DFT results

[M11] AgCuF6 (No. 148), Au_Cu, substitution level 1/4 (remark: doubtful): calculated widest gap near the Fermi level = 2.167 eV, calculated gap between filled and empty levels = 0.000 eV